Calculated properties

crystal	system	functional	WF [eV]
TaW	(100) slab, thickness ≈ 11 Å, Ti substituted for the outermost Ta	LDA	4.04